{"compound": "MnSb3", "space_group": "No. 204", "system": "j: 0.2, double counting: fixed, bands: r2scan, kelvin: 600", "method": "r2SCAN+DMFT at 600 K with J = 0.2 eV and a fixed double counting, paramagnetic, with an assumed rate for phonons", "DMFT resistivity in the paramagnetic state at 600 K [μΩ cm]": 342, "paramagnetic-state thermoelectric power at 600 K from dynamical mean-field theory [uV/K]": 25.4}
{"compound": "Cu5Mn3", "space_group": "No. 65", "system": "j: 1.0, double counting: fixed, bands: r2scan, kelvin: 600", "method": "r2SCAN+DMFT at 600 K with J = 1 eV and a fixed double counting, paramagnetic, with an assumed rate for phonons", "DMFT resistivity in the paramagnetic state at 600 K [μΩ cm]": 107, "paramagnetic-state thermoelectric power at 600 K from dynamical mean-field theory [uV/K]": 15}
{"compound": "Heusler Co2GaMn", "system": "j: 0.3, double counting: fixed, bands: r2scan, kelvin: 600", "method": "r2SCAN+DMFT at 600 K with J = 0.3 eV and a fixed double counting, paramagnetic, with an assumed rate for phonons", "DMFT resistivity in the paramagnetic state at 600 K [μΩ cm]": 101, "paramagnetic-state thermoelectric power at 600 K from dynamical mean-field theory [uV/K]": -22}
{"compound": "L21 AlCo2V", "system": "double counting: fixed, bands: pbesol, kelvin: 600", "method": "PBEsol+DMFT at 600 K with a fixed double counting, paramagnetic, with an assumed rate for phonons", "DMFT resistivity in the paramagnetic state at 600 K [μΩ cm]": 122, "paramagnetic-state thermoelectric power at 600 K from dynamical mean-field theory [uV/K]": -35}